| crystal | space group | system | theory | remark | work function [eV] |
|---|---|---|---|---|---|
| (10-10)-oriented Ti6GeSi2 surface | P-62m, #189 | 17.8 Å film | SG4 | - | 3.88 |
| Sr-Pt-In compound SrPtIn4 | Cmcm, #63 | (110) surface, 13.2 Å film | r2SCAN | - | 3.53 |
| Sr-Ca-Au-Ag compound SrCaAuAg | - | film, in (110) orientation,, about 8 Å thick, with Cu for the outermost Ag | MS-PBEl | - | 2.47 |
| ZrNi2Sn | P63/mmc | (10-10) surface, 11.0 Å film | WC | - | 3.35 |
| Ta-Nb compound TaNb6 | I4/mmm, #139 | (100) surface, 8.2 Å film | PBEsol | - | 3.70 |
| (11-20)-oriented Ti3MoC3N surface | R3m, #160 | 7.6 Å film | LDA | - | 4.09 |
| CaRuIrSi2 | I-4m2 | (100) surface, 4.1 Å film | HSE06 | doubtful | 4.26 |
| Mg6Ga2N | Fm-3m | (111) surface, 19.8 Å film | MS-PBEl | - | 3.81 |